Computed values

4H-silicon carbide, V_{Si} defect, k configuration on the Si sublattice, M(q = -2) = 2 μ_B, M(q = -3) = 1 μ_B by DD-r2SCAN (remark: such values missed their lab check) → structural relaxation energy of the q = -2 state from the atomic positions of the q = -3 state 0.36 eV, Huang–Rhys factor on the q = -2 potential energy surface, starting from the q = -3 structure 4.9, effective mode energy in charge state -2, one-dimensional -2/-3 configuration coordinate 66 meV, structural relaxation energy of the q = -3 state from the atomic positions of the q = -2 state 0.37 eV, Huang–Rhys factor on the q = -3 potential energy surface, starting from the q = -2 structure 4.7, effective mode energy in charge state -3, one-dimensional -2/-3 configuration coordinate 70 meV